{"compound": "Hf1 S1 Se3 Sn1", "space_group": "Pm", "system": "two-dimensional crystal, 2 layers", "method": "r2SCAN+rVV10", "valence band maximum below the vacuum level [eV]": 6.24}
{"compound": "In1 Sc1 Te3", "space_group": "Cmc2_1", "system": "two-dimensional crystal, 1 layer", "method": "HSE06", "valence band maximum below the vacuum level [eV]": 5.65}
{"compound": "Ge1 Pb4 Te5(100) surface", "space_group": "I4", "system": "15.0 Å film", "method": "AM05", "valence band maximum below the vacuum level [eV]": 4.62}
{"compound": "N3 Sc2 Y1(100) surface", "space_group": "Pmmn", "system": "9.7 Å film", "method": "HSE06", "valence band maximum below the vacuum level [eV]": 3.44}
{"compound": "I6 K1 Mn1 Sb1(11-20) surface", "space_group": "P312", "system": "7.6 Å film", "method": "r²SCAN", "valence band maximum below the vacuum level [eV]": 6.35}
{"compound": "Rb1 S2 Sc1", "system": "(11-20)-oriented film, about 10 Å thick", "method": "HISS", "valence band maximum below the vacuum level [eV]": 5.11}
{"compound": "Br3 Cs1 Pd1(010) surface", "space_group": "C2/m", "system": "21.4 Å film", "method": "r²SCAN", "valence band maximum below the vacuum level [eV]": 6.40}
{"compound": "ZnSnSbBi", "space_group": "R3m", "system": "(11-20) surface, 4.5 Å film", "method": "HSE06", "remark": "doubtful: this k-mesh is coarse for a metal", "valence band maximum below the vacuum level [eV]": 4.95}